Computed values

When an O atom (neighbours Ga at 1.84 Å (which has 4 O), Ga at 1.90 Å (4 O), In at 2.11 Å (4 O); 2.3 Å from the defect) at an O vacancy (charge +2; the missing O was bonded to 1 In and 2 Ga; nearest metals In at 2.5 Å, Ga at 2.6 Å, Ga at 2.8 Å, Zn at 3.3 Å and Zn at 3.3 Å) in low-density a-InGaZnO4 (ρ = 4.75 g/cm³) is calculated with LAK ΔSCF on r²SCAN geometries (remark: not checked against measurements; a learned potential made the glass; without the cell's charged background, about 0.2 eV higher per unit of positive charge), the core-level O 1s binding-energy shift (relative to its element's mean in the defect-free film) is 0.79 eV.

We ran r²SCAN on an O atom (neighbours Ga at 1.87 Å (which has 4 O), Zn at 1.91 Å (3 O), Zn at 1.96 Å (4 O); 2.8 Å from the defect) at an O vacancy (charge +1; the missing O was bonded to 4 Zn; nearest metals Zn at 1.8 Å, Zn at 2.0 Å, Zn at 2.1 Å, Ga at 2.9 Å and Zn at 3.0 Å) in amorphous Ga-Zn oxide (Ga:Zn = 1:2) (remark: a learned potential made the glass; this form is never the stable one in HSE06) and found that its net s spin on the atom (in its PAW sphere) is 0.004 electrons and its net p spin on the atom (in its PAW sphere) is 0.044 electrons.

We ran r²SCAN+rVV10 on an unsupported 10-cation-layer slab model of the brookite TiO2 (001) surface (clean slab, indexed to a 9.2 × 5.4 × 5.1 Å bulk cell) (remark: not checked against measurements) and found that its mean bond length in cation layer 1 (counted from the surface, mean of both faces) is 1.836 Å, its mean bond length in cation layer 2 (counted from the surface, mean of both faces) is 1.915 Å, its mean bond length in cation layer 3 (counted from the surface, mean of both faces) is 1.941 Å, its mean bond length in cation layer 4 (counted from the surface, mean of both faces) is 1.942 Å and its mean bond length in cation layer 5 (counted from the surface, mean of both faces) is 1.943 Å.

We ran rev-vdW-DF2//r²SCAN+rVV10 on the reaction SiH2* → SiH* + H* (decomposition of an adsorbed fragment; the group's H moves to a surface Si atom that is two bonds from its site) bridging the two atoms of one dimer (Si and Si) on otherwise clean Si(001)-2×1, with one C atom just under the site (2.36 nm² cell) (remark: not checked against measurements) and found that its reaction energy is -0.46 eV.

When the gas-phase reaction Ga(iPr-amd)3 + H2O → Ga(OH)(iPr-amd)2 + HiPr-amd (iPr-amd: N,N'-diisopropylacetamidinato) is calculated with r²SCAN-D4//PBE0-D3(BJ) (remark: not checked against measurements), the reaction enthalpy at 298 K is -5.2 kJ/mol.

We ran rev-vdW-DF2 on atomic N adsorbed on bare TiN(111), ending in Ti (coverage 1.08 per nm²) and found that its shortest bond from adsorbate N to surface Ti is 1.93 Å.

We ran r²SCAN with HSE06 band edges on a Zn(Ge) center in zinc-blende Ge0.5Si0.5 (remark: a charge may not be stable) and found that its transition level above valence band (-1/-2) is 0.45 eV and its transition level below conduction band (-1/-2) is 0.64 eV.

We ran rev-vdW-DF2 on S-for-Mo substitution in a freestanding 2H-phase MoS2 monolayer and found that its most stable charge with Fermi level in mid gap is 0.00 e.

When splitting of Al(C2H5)3* into Al(C2H5)2* + C2H5* on the mixed aluminum/rhodium-terminated RhAl(110) surface is calculated with harmonic transition-state theory on RPBE//rev-vdW-DF2, the log10 of the forward rate constant in s⁻¹ (200 °C) is 8.8, the log10 of the forward rate constant in s⁻¹ (300 °C) is 9.4, the log10 of the forward rate constant in s⁻¹ (400 °C) is 9.9, the log10 of the backward rate constant in s⁻¹ (300 °C, per site at unit coverages) is 6.1 and the log10 of the reaction probability per collision from the gas (300 °C) is -8.6.

We ran harmonic transition-state theory on rev-vdW-DF2 on the reaction Zn(Me-amd)(C2H5)* → Zn(C2H5)* + Me-amd* on Ru(0001) (Me-amd: N,N'-dimethylacetamidinate) (remark: this method missed its lab check on barriers; no saddle, as the path falls straight to the products; a reactant or product has no intact minimum) and found that its log10 of the backward rate constant in s⁻¹ (300 °C, per site at unit coverages) is 9.1.

We ran r²SCAN on HSE06 geometries on Ti on Hf's site next to interstitial H in monoclinic HfO2 in P21/c (charge 0, spin 1/2, about C1 symmetry, nucleus: O with 1 H at 0.99 Å, 1 Ti at 2.15 Å and 2 Hf at 2.18 to 2.25 Å, 2.15 Å from the atom with the most spin) and found that its quadrupole coupling eQVzz/h of ¹⁷O is -6.05 MHz and its net spin on the atom (in its Voronoi cell) is 0.007 electrons.

When MoSi2-type PdTi2 (r2SCAN-relaxed structure) is calculated with LAK + Boltzmann transport with a constant mean free path (remark: the same calculation in r2SCAN missed its lab check), the ordinary weak-field Hall coefficient at 295 K (negative if electron-like) (field along a) is 0.700 ×10⁻¹⁰ m³/C, the ordinary weak-field Hall coefficient at 295 K (negative if electron-like) (field along c) is -0.245 ×10⁻¹⁰ m³/C and the ordinary weak-field Hall coefficient at 295 K (negative if electron-like) (averaged over directions) is 0.385 ×10⁻¹⁰ m³/C.

When Al at the Σ5 (210)[001] symmetric tilt grain boundary in fcc Ir (substituting on the most open Ir site, one solute atom per 0.83 nm²) is calculated with r²SCAN (remark: this method missed its lab check), the segregation energy from a substitutional site in bulk Ir (negative if bound) is 0.15 eV.

When the aqueous cleavage of the Si-O bond of SiH(OSiH3)2-OSiH3 (a cluster model of hydrogen silsesquioxane) by acid hydrolysis with H3O⁺ (3 further explicit waters, etchant at 1 mol/L, associative path) is calculated with r²SCAN-D4/SMD//B3LYP-D4 (remark: this method missed its lab check; the change with temperature is unreliable; probably too high, as the hydronium must stay beside the bond), the log10 of the Eyring rate per bond in s⁻¹ (80 °C, 1 mol/L of etchant) is -1.5 and the log10 of the Eyring rate per bond in s⁻¹ (160 °C, 1 mol/L of etchant) is -0.8.

We ran r²SCAN on HSE06 geometries on a V(O) center in hexagonal lanthana in P-3m1 (charge +1, spin 1/2, on the O site with 6 La at a mean 2.73 Å, about D3d symmetry, nucleus: O with 4 La at 2.37 to 2.40 Å, 2.4 Å from the atom with the most spin, mean of 6 alike) (remark: in a test radical the isotropic part was over 25% off the all-electron value) and found that its isotropic ¹⁷O hyperfine coupling a is -1.24 MHz and its axial ¹⁷O hyperfine coupling b (A∥ = a + 2b) is -0.30 MHz.

When the band of the Si-Si stretch of SiH2 bonded to Si (one mode per cell) at the reacting site after the step Si2H6(g) → Si2H5* + H* (at the two atoms of one dimer (bare Si and bare Si)) on clean Si0.75Ge0.25(001)-2×1 (A_cell = 2.4 nm²) is calculated with GGA-PBEsol (remark: the product may have lower forms), the mean length of the stretching bonds is 2.347 Å.

We ran r²SCAN+rVV10 on the reaction O-SiMe2(NMe2)* + N2H4 → O-SiMe2(NHNH2)* + HNMe2 (co-reactant's ligand exchange; following O-H* + SiMe2(NMe2)2 → O-SiMe2(NMe2)* + HNMe2; the grafted Si is bonded to one O of the surface) on α-cristobalite SiO2(101) with 4.9 single silanols per nm² (1.63 nm² cell) and found that its length of the new Si-N bond in the product is 1.78 Å and its length of the new H-O bond in the product is 1.01 Å.

When an ordered monolayer of the thiol C4H10S (R-SH → RS* + ½ H2, R = butyl) on bare Au(111) substrate (5.49 × 10¹⁴ molecules/cm², 2 per cell) is calculated with rev-vdW-DF2 (remark: this kind of calculation missed its lab check; without the metal adatoms that real thiolates bind; such changes were mostly too negative; without the herringbone reconstruction), the change in work function on coating is -1.15 eV.

We ran transition-state theory with Eckart tunneling on PW6B95-D3(BJ)//ωB97X-D3(BJ) on the gas-phase reaction WF6 + Si(CH3)(OSiH3)3 → W(CH3)F5 + SiF(OSiH3)3 (second reactant: a molecular model of a methyl; surface modeled: a low-k organosilicate) (remark: not checked against measurements) and found that its log10 of the rate constant in cm³ molecule⁻¹ s⁻¹ (100 °C, high-pressure limit) is -45.4, its log10 of the rate constant in cm³ molecule⁻¹ s⁻¹ (200 °C, high-pressure limit) is -39.2, its log10 of the rate constant in cm³ molecule⁻¹ s⁻¹ (300 °C, high-pressure limit) is -35.2 and its log10 of the rate constant in cm³ molecule⁻¹ s⁻¹ (400 °C, high-pressure limit) is -32.3.

We ran RPBE//r²SCAN+rVV10 on the reaction O-AlMe2* + O3 → O-AlMe(OOOMe)* (oxidant's insertion; following O-H* + AlMe3 → O-AlMe2* + CH4; the grafted Al is bonded to one O and one OH of the surface) on (0001)-oriented α-Al2O3 with a hydroxylated surface, 15.3 bridge-bonded OH per nm² (lateral cell area of 1.37 nm²) (remark: not checked against measurements) and found that its reaction energy (from the separated reactants to the product) is -2.57 eV and its reaction energy (from the separated reactants to the product, at the best site found) is -2.79 eV.

We ran r²SCAN ΔSCF on HSE06 geometries on a Si atom (bonded to 2 O at 1.64 to 1.65 Å and 2 Si at 2.33 to 2.35 Å; 3.9 Å from the defect's centre; 0.8 Å into the Si0.75Ge0.25 from the interface) at interstitial H (charge +1; 1.4 Å into the amorphous SiO2 from the interface) in a stack of SiO2 on strained Si0.75Ge0.25(001) lattice-matched in plane to Si (remark: atoms' shifts narrowly missed their lab check; one small model of the interface; the alloy is an ordered stand-in; the frozen core made Si's shifts 12% too large in test molecules) and found that its core-level Si 2p binding-energy shift (relative to the mean line inside the Si0.75Ge0.25 without the defect) is 2.26 eV.

When isolated Ta atom on free-standing monolayer 1H-MoS2 with one Nb-for-Mo substitution is calculated with r²SCAN+rVV10 (remark: this method missed its lab check; a lower state that displaces an atom of the sheet isn't counted), the binding energy (at its deepest site, against the free atom, positive if bound) is 4.83 eV, the energy relative to bulk Ta (at its deepest site) is 3.48 eV and the energy relative to an adatom on the pristine sheet (at its deepest site) is -1.71 eV.

We ran PBEsol (partly with r²SCAN force constants) + T-matrix and Boltzmann transport on a Pt(Sn) center in cassiterite (tin dioxide) (uncharged defects at 1E20/cm3, 300 K, relaxation-time approx.) (remark: the same calculation in r2SCAN missed its lab check) and found that its phonon frequency (below which 50% of the heat is carried) is 2.8 THz and its phonon mean free path (below which 50% of the heat is carried) is 62 nm.

When wurtzite AlN with 4.17% Ca and 4.17% Sn on the cation sublattice (zero external stress, random alloy modelled by one Al44Ca2Sn2N48 SQS) is calculated with GGA-PBEsol, the longitudinal sound speed along c at open circuit is 10.03 km/s.